DFT results

ZnN2 [C2/m] by GGA-PBEsol → formation energy 0.29 eV/atom
Zr4Ti3Mn5V4 [I4mm] by PET-OMat-S (machine-learned potential) → formation energy 0.00 eV/atom
Zr2MoGe2Si4 [C222] by GGA-PBEsol → formation energy -0.56 eV/atom
CaScSn6 [P4/mmm] by N12 → formation energy -0.46 eV/atom
Co3PdPtNi3 [Fmmm] by GGA-PBEsol → formation energy 0.00 eV/atom
WRuCu [I4mm] by GGA-PBEsol → formation energy 0.19 eV/atom
Sr3SnGe5P6 [Cm] by PET-OMat-S (machine-learned potential) → formation energy -0.44 eV/atom
PtCoNi [P3m1] by vdW-DF-C09 (remark: doubtful: it includes the strain energy of another functional's geometry) → formation energy 0.07 eV/atom
Mn5Pd [P-62m] by GGA-PBEsol → formation energy 0.05 eV/atom
RbVP2O8 [C2/m] by HSE → formation energy -2.36 eV/atom
In2O (indium suboxide) [Imma] by GGA-PBEsol → formation energy -0.53 eV/atom
Mg2Ge2NSb3 [C2] by HSE → formation energy -0.13 eV/atom
Cu2BiScSe4 [Amm2] by GGA-PBEsol → formation energy -0.54 eV/atom
Co2Pt2PdNi [P4mm] by GGA-PBEsol → formation energy -0.04 eV/atom
Sr4PbTe5 [I4/mmm] by LDA → formation energy -1.56 eV/atom
ZrW2C2 [Immm] by PET-MAD-S 1.6 (machine-learned potential) → formation energy -0.34 eV/atom